DFT results

| Crystal | Space group | Case | Theory | Remark | Result |
|---|---|---|---|---|---|
| Mg2Cd3S5 | R3m | neutral S vacancy (site 4 of 5), 30-atom cell | r²SCAN-L | - | calculated maximum gap around the Fermi energy 1.780 eV; calculated highest occupied to lowest unoccupied eigenvalue gap 1.780 eV |
| LaAg2Zn | R-3m | neutral Zn-on-La antisite defect, 32-atom cell, from the pure elements | vdW-DF3-opt1 | doubtful: it includes the strain energy of another functional's geometry | formation energy E_f 2.07 eV |
| TiPt3Se8 | P-3m1 | neutral Se-on-Pt antisite (site 2 of 2), 36-atom cell, from the pure elements | rVV10 | - | formation energy E_f 1.58 eV |
| Nb4RhPt3 | P4/mmm | - | PET-OMAD-S (machine-learned potential) | - | formation energy -0.59 eV per atom |
| Hf6Co4SiGe5 | Cm | - | SOGGA | - | formation energy -0.82 eV per atom |
| Ca2HfO4 | Pbam | Bi-on-Hf substitution, 1 in 4 | HSE06 hybrid DFT | doubtful: it includes the strain energy of another functional's geometry | substitution energy 9.00 eV |
| Mg2Cd4SSe5 | P1 | - | DFT (PBEsol) | - | electron band mass 0.13 m_e |
| Rb2OsF6 | Fm-3m | - | r²SCAN+D3(BJ)-ATM | - | spin polarization near the Fermi level -100 %; largest atomic spin magnetic moment 1.180 μB |
| InAl3As2Sb2 | Cm | - | PET-OMat-S (machine-learned potential) | - | elastic Debye temperature θ_D 277.3 K |
| Mg3RuPd2Sn3 | P-62m | - | HSE06 hybrid DFT | - | DOS near E_F (about ±0.4 eV) 0.334 states/eV per atom |
| Ta4SiSe8 | F-43m | - | r2SCAN meta-GGA | - | cell volume per atom 21.6 A^3/atom |
| magnesium telluride | F-43m | Ga-on-Mg substitution, 1 in 16 | r2SCAN meta-GGA | - | substitution energy 2.31 eV |
| (11-20) TaMo2C surface | P63/mmc | 7.5 Å film | optB88-vdW | doubtful: it includes the strain energy of another functional's geometry | specific surface energy 2.83 J/m2 |
| Co2AsTe2 | P63/mmc | - | HSE06+D3(BJ) | - | DOS near E_F (about ±0.2 eV) 0.228 states/eV per atom |
| (0001) Ti2Mo5 surface | R-3m | 6.4 Å film | DFT (PBEsol) | - | DOS near E_F (about ±0.2 eV) 1.600 states/eV per atom |
| (100) NaLiSeO4 surface | I-4 | 5.3 Å film | HSEsol | - | ionization potential 7.86 eV |
| (110) Ti4NbRu5 surface | P4/mmm | 4.3 Å film | HSE06 hybrid DFT | doubtful: it includes the strain energy of another functional's geometry | specific surface energy 2.65 J/m2 |
| Hf4SiN2 | Cmcm | In-on-Si substitution, 1 in 4 | r²SCAN+SOC | - | DOS near E_F (about ±0.4 eV) 0.362 states/eV per atom |
| Cd3SeTe2 | P2 | neutral Te vacancy (site 3 of 3), 24-atom cell, from the pure elements | r²SCAN-L | doubtful: it includes the strain energy of another functional's geometry | formation energy E_f 2.45 eV |
| Sr2GeAsSb | P-1 | Au-on-Ge substitution, 1 in 6 | DFT (PBEsol) | - | substitution energy -0.63 eV |
| nickel selenide | - | (0001)-oriented film, about 8 Å thick, with Te for the outermost Se | DFT (PBEsol) | - | workfunction 4.09 eV |
| Cu2ZnSnSeTe3 | Cm | - | PET-OMAD-S (machine-learned potential) | - | cell volume per atom 26.7 A^3/atom |
| Nb5Se4 | I4/m | Pb substituting for Nb (7-fold site), 1 in 15 | r2SCAN meta-GGA | - | unit-cell edge length a 10.01 Å; lattice constant c 3.528 Å; mean dopant-site bond length (CN = 7) 2.916 Å; relative change in volume per atom 3.659 % |
| (10-11) Mg8LaSb6 surface | R-3 | 13.3 Å film | r2SCAN meta-GGA | - | average nearest-neighbor distance 2.895 Å; film thickness measured between the outermost atomic centers 12.06 Å; shortest nearest-neighbor distance 2.809 Å |